Formula & Space group & Case & Functional & Remark & Result \\
\hline
fluorinated (001)-oriented m-HfO$_2$ slab with 7.6 bridge-bonded F atoms per nm² & - & F atom (bonded to Hf of the surface) of reacted SiF4 (split into F3Si (on Hf and O) and F (on Hf)), surface coverage 0.95 nm⁻² & HSE06 ΔSCF on r2SCAN+rVV10 geometries & its lab check passed, but had no case like this; one of several forms of this termination; the surface is metastable, as it has a lower form; other products may be lower & F 1s binding energy (referenced to the vacuum level of the adsorbate-free surface, calibrated to one measured line) 689.85 eV \\
gallium nitride (GaN) & - & Si-on-N substitution (Si$_{\mathrm{N}}$) & DD-RSH-CAM & - & Δr(Si) from the lattice site, q = +3 1.81 Å \\
amorphous InGaO_x (In/Ga = 2/1) & - & O atom (bonded to 3 In and 1 Ga; 3.71 Å from the defect) at an O vacancy holding one H (charge -1; as H on metal; the missing O was bonded to 1 In and 2 Ga; nearest metals Ga at 1.7 Å, Ga at 1.9 Å, In at 1.9 Å, In at 3.2 Å and In at 3.3 Å) & LAK on r2SCAN geometries & such values missed their lab check; a learned potential made the glass; it may ionize in a larger cell; metals trap two of the electrons, and in HSE06 such forms are almost never as stable as charge +1; the sign means little, as η is near 1 & electric quadrupole coupling constant C_Q of the O-17 nucleus -2.18 MHz \\
surface reaction Ru(chd)(CO)$_3$* -> Ru(cyclo[CH$_2$CHCHCHCHCH])(CO)$_3$* + H* on the (0001) surface of Ru precovered with 3.8 CO per nm² & - & 1.59 nm² cell, chd: 1,3-cyclohexadiene & RPBE//rev-vdW-DF2 & it binds differently on the clean surface & transition-state destabilization relative to the clean surface, both energies referenced to the gas (positive = less stable) 0.81 eV \\
silicon (Si) & - & Pt–N defect pair (Pt$_{\mathrm{Si}}$–N$_{\mathrm{Si}}$), total magnetic moment 0 μB for q = +1 and 1 μB for q = 0 & DD-r2SCAN & one charge is never the lowest (negative U); such values missed their lab check & vertical emission energy for radiative electron capture at charge state +1 0.52 eV; vertical defect-to-conduction-band transition energy, initial charge 0 0.76 eV; vertical emission energy for radiative hole capture at charge state 0 0.39 eV; E$_{opt}$ (vertical), hole photoionization to the valence band from charge +1 0.62 eV \\
cubic Y2O3 & Ia-3 & Si on Y's site, charge 0, spin 1/2, on the Y site with 6 O at a mean 2.28 Å, about C1 symmetry, nucleus: O with 4 Y at 2.21 to 2.30 Å, 4.17 Å from the atom with the most spin & PBEsol on HSE06 geometries & this charge is never the stable one & isotropic hyperfine parameter a for ¹⁷O -12.4 MHz; anisotropic part b of the ¹⁷O hyperfine interaction (A∥ = a$_{iso}$ + 2b) -1.96 MHz; spin density integrated over the atom's Voronoi cell 0.051 electrons \\
Si(SiH$_3$)$_3$-SiH$_3$ + CH3CO3H + HF in water, oxidation at the Si-Si bond (cluster model of silicon) & - & nonconcerted oxidation, 3 additional explicit H₂O, 1 M preformed etchant complex & ωB97M-V/SMD//B3LYP-D4 & this method missed its lab check; the change with temperature is unreliable & free energy of activation ΔG$_{act}$ (80 °C, max. rise from reactants or any prior minimum) 122.1 kJ mol⁻¹; log₁₀(k$_{TST}$/s⁻¹) per bond (80 °C, [preassociated etchant] = 1 M) -5.2 \\
rutile-type GeO$_2$(110) bearing 5.6 terminal F/nm² and 5.6 bridging F/nm² after fluorination & - & etch step *GeF + HCl(g) → *GeF-Cl + H (on 1 O) (HCl splitting its H-Cl bond), computational cell spanning 1.07 nm² in the surface plane & HSE06-D3(BJ)//r2SCAN+rVV10 & other bonds change too; sensitive to the slab's thickness & theoretical electronic band gap of the thin slab in the transition structure, with surface states included 3.87 eV \\